{"formula": "S_Si substitutional defect at the (111) twin boundary in MnP-type NiSi", "case": "solute at the most compressed Si site of the GB, 1 atom per 1.14 nm²", "xc": "r2SCAN meta-GGA", "remark": "not checked against measurements", "energy of the segregated solute minus that of the solute on a substitutional site in bulk NiSi [eV]": -0.10}
{"formula": "β-Si3N4", "case": "interstitial C atom (C_i), charge +2, atom: N with 1 C at 1.39 Å and 3 Si at 1.85 to 1.96 Å, 1.4 Å from the defect", "xc": "r2SCAN meta-GGA", "net Bader charge on N in the ground state [e]": -1.94, "Δq_Bader(N) relative to the pristine bulk [e]": 0.37}
{"formula": "suspended 6-cation-layer-thick TiO2 membrane cut parallel to the (001) plane of anatase (I41/amd)", "case": "double-sided adsorption, 3 HCl per side per (2×2) cell of 57 Å²", "xc": "r²SCAN+rVV10", "remark": "not checked against measurements; sensitive to the arrangement of H", "avg. cation Bader charge, cation layer no. 1 from higher-vacuum-level surface [e]": 2.30, "avg. cation Bader charge, cation layer no. 2 from higher-vacuum-level surface [e]": 2.36, "avg. cation Bader charge, cation layer no. 3 from higher-vacuum-level surface [e]": 2.36, "avg. cation Bader charge, cation layer no. 4 from higher-vacuum-level surface [e]": 2.36, "avg. cation Bader charge, cation layer no. 5 from higher-vacuum-level surface [e]": 2.36, "avg. cation Bader charge, cation layer no. 6 from higher-vacuum-level surface [e]": 2.30}
{"formula": "Cu2O(100) with 5.6 bridging OH/nm² (model of native copper oxide)", "case": "reaction O-H* + MoOF4 → O-MoOF3* + HF, cell footprint 1.43 nm²", "xc": "r²SCAN+rVV10", "remark": "this method missed its lab check on barriers; a lower path may exist; an electron probably moves on adsorption", "reaction barrier from the adsorbed state [eV]": 0.65}
{"formula": "amorphous InGaZnO4 of low density (4.75 g/cm³)", "case": "O atom (bonded to 2 In and 1 Ga; to 2 In, 1 Ga and 1 Zn without the defect; 3.16 Å from the defect) at an O vacancy holding two H (charge +2; as one H on metal and a hydroxyl; the missing O was bonded to 1 In and 3 Zn; nearest metals Zn at 1.9 Å, In at 1.9 Å, Zn at 2.0 Å, Zn at 3.1 Å and Zn at 3.2 Å)", "xc": "r2SCAN meta-GGA", "remark": "such values missed their lab check; a learned potential made the glass", "C_Q (e²qQ/h) of ¹⁷O [MHz]": 4.87, "EFG asymmetry parameter η": 0.25}
{"formula": "an isolated pair of neutral Ag and Ta atoms", "case": "lowest electronic state found, head-on collision, by centre-of-mass energy", "xc": "scalar-relativistic ωB97M-V", "remark": "not checked against measurements", "closest-approach distance at 300 eV [Å]": 0.958, "closest-approach distance at 1000 eV [Å]": 0.726, "closest-approach distance at 3000 eV [Å]": 0.535}
{"formula": "gas-phase dissociation Ta(NtBu)(NMe2) → Ta(NtBu) + NMe2", "xc": "PBE0-D3(BJ)//ωB97X-D3(BJ)", "remark": "not checked against measurements", "bond dissociation energy D_0 [eV]": 3.69}
{"formula": "cubic diamond (C)", "case": "substitutional W atom (WC), lowest-energy configuration for each charge state", "xc": "r2SCAN meta-GGA", "min eig(Pij), elastic dipole tensor, q = +1, EF − E_VBM = 0 (positive for expansion) [eV]": 39.4, "intermediate principal component of the defect elastic dipole in charge state +1, Fermi energy at the valence-band maximum, positive for a defect that expands the host [eV]": 39.4, "maximum principal elastic dipole, charge +1, EF − E_VBM = 0 (positive for expansion) [eV]": 50.6}
{"formula": "interstitial O at the coincidence interface of IrAl(110) with Ta-terminated WC-type TaN(0001)", "case": "solute coverage 1 atom per 1.14 nm², 9:16 coincidence cell, 5.9° rotation, TaN strained -0.4% and -4.2%", "xc": "r2SCAN meta-GGA", "remark": "not checked against measurements; an idealized interface, with no sites tried inside the TaN; the host has moments that may be an artifact; the conductor would break within itself first", "ΔEFS of an interstitial solute, bulk IrAl site to IrAl fracture surface (negative if bound) [eV]": -3.87}
{"formula": "dimerized silicon (100)-(2×1) whose dimers each carry one hydrogen atom and one NH2 group, the latter always on the same side of the row", "case": "reaction N-H* + GaMe3 → N-GaMe2* + CH4 (first ligand exchange), calculated in a cell of 1.18 square nanometers", "xc": "HSE06-D3(BJ)//r²SCAN+rVV10", "remark": "not checked against measurements", "binding energy of the reactant to the surface (negative if bound) [eV]": -1.04, "energy of reaction ΔEr (reactants and products both separated) [eV]": -1.45, "reaction energy from isolated reactants to adsorbed products (before desorption) [eV]": -1.65, "desorption energy E_des of the gaseous product [eV]": 0.20}
{"formula": "fluorinated m-HfO2(-111) with 18.3 F/nm²", "case": "reaction Hf(NH2)* + F* + NH3(g) → Hf(NH2)2* + HF(g) at a top Hf atom (originally bonded to already come out onto the surface, 6.3 Å from its site, and has 6 F), for a reconstructed variant of the surface, lateral cell area 1.31 nm²", "xc": "RPBE//r²SCAN+rVV10", "remark": "not checked against measurements; the surface has many rebuilt forms, and lower ones may exist; the surface is metastable, as it has a lower form", "energy change on ligand uptake [eV]": 1.93}
{"formula": "ZnSe", "case": "Hf incorporated on the Zn sublattice (HfZn)", "xc": "DD-RSH-CAM", "ZPL energy for hole capture by the +1 charge state [eV]": 2.06, "lattice reorganization energy λ (h⁺ capture, initial q = +1) [eV]": 0.34, "average phonon energy for hole capture in charge state +1 [meV]": 26, "lower-bound estimate of the Huang–Rhys parameter S for hole trapping in charge state +1": 13.0, "ΔEb (classical, nonradiative hole capture, q = +1) [eV]": 2.20, "peak emission energy Eem for hole capture at charge +1 (if radiative) [eV]": 1.72}
{"formula": "sublimation Al2(OSiMe3)2H4(s) → Al2(OSiMe3)2H4(g)", "case": "molecular solid, C2/c, 2 f.u. per primitive cell", "xc": "PBE0-D4//rev-vdW-DF2", "remark": "the same calculation in rev-vdW-DF2 missed its lab check on differences between like compounds", "static-lattice sublimation energy [kJ mol⁻¹]": 122.4, "ΔH_sub(298 K) estimated as ΔE_static − 2RT [kJ mol⁻¹]": 117.5, "van der Waals (D4) contribution to the static-lattice sublimation energy [kJ mol⁻¹]": 100.3}
{"formula": "ZnO", "case": "migration of the Cr interstitial, path: the lowest for long-range travel within one plane, charge +3", "xc": "r2SCAN meta-GGA", "remark": "the supercell may bias an open shell's anisotropy; not checked against measurements", "lowest principal value of the elastic dipole difference, saddle point minus orientation-averaged ground state (positive = expansive) [eV]": 2.6, "intermediate principal component of the activation elastic dipole, saddle point minus orientation-averaged ground state (positive if it expands the crystal) [eV]": 7.3, "ΔP_max, largest principal elastic dipole of the transition state after subtracting the orientation-averaged ground-state dipole (positive for dilatation of the crystal) [eV]": 9.4}
{"formula": "gas-phase reaction [Pb(OtBu)2]2 → 2 Pb(OtBu)2", "xc": "a collision-limit estimate on PBE0-D3(BJ)", "remark": "not checked against measurements", "log10(k∞,max/s⁻¹) at 200 °C": 1.8, "log10(k∞,max/s⁻¹) at 300 °C": 5.1, "log10(k∞,max/s⁻¹) at 400 °C": 7.4}
{"formula": "methylated amorphous SiO2 (a model of SiOCH), with 2.8 Si-CH3 and 1.4 OH per nm²", "case": "reaction O-H* + Ru(tmm)(CO)3 → O-Ru(CO)3(tmm·H)* (Ru(tmm)(CO)3 = tricarbonyl(trimethylenemethane)ruthenium) at a full inhibitor layer of 1,3-dimethylimidazol-2-ylidene (bound by IMe + H* → C5H9N2*; 0.7 per nm²), 1.45 nm² cell, gas at 10 Pa", "xc": "transition-state theory on ωB97M-V//r²SCAN+rVV10", "remark": "not checked against measurements; from a constrained structure, not a true saddle; one patch of a glass that a learned potential made; the product can fall back, so it assumes a further step that takes 1 s; the slab may have a lower form; the true top may be higher; with estimated vibrations", "log10 of the site-normalized net reaction rate in s⁻¹ at 150 °C, with competing channels neglected": -8.7, "log10 of the site-normalized net reaction rate in s⁻¹ at 250 °C, with competing channels neglected": -9.1, "log10 of the site-normalized net reaction rate in s⁻¹ at 350 °C, with competing channels neglected": -9.9}